At the r2SCAN meta-GGA level, NbRhSi [F-43m] shows an electron effective mass of 0.20 m₀. According to DFT (PBEsol), K2HfWO6 [Fm-3m] (remark: doubtful) has an electron effective mass of 0.45 m₀. According to PET-OMat-S (machine-learned potential), the hafnium zirconium carbide HfZrC [Pmn2_1, #31] (remark: without LO-TO splitting) has a top zone-centre optical mode of 591 cm^-1. At the DFT (PBEsol) level, Ga5P4Sb [R3m, #160] (external pressure of 3 GPa) (remark: without LO-TO splitting) shows a top zone-centre optical mode of 383 cm^-1. According to MACE-MPA-0 (machine-learned potential), Pd3TeSe5 [R3] has a frequency of the lowest Γ-point optical mode (negative values denote imaginary frequencies) of 81.70 cm^-1. At the HSE06 hybrid DFT level, B20 AlPd (+1.5% shear, axes [110] and [001]) shows a density of states within about 0.2 eV of the Fermi energy of 0.209 states/eV per atom, a total energy per atom referenced to zero strain of 0.818 meV atom⁻¹ and a τ_shear of 1.170 GPa. According to AK13, KAgAlGaS4 [I-4] has a m_h* (harmonic average over directions) of 3.201 m₀. At the DFT (PBEsol) level, the sodium calcium indium fluoride NaCaInF6 [P3, #143] shows a shear modulus (VRH average) of 43.43 GPa, an isotropic Young's modulus in the Voigt–Reuss–Hill (VRH) scheme of 112.2 GPa, an elastic constant C11 of 149.1 GPa, an elastic constant C12 of 56.93 GPa and an elastic constant C13 of 64.88 GPa.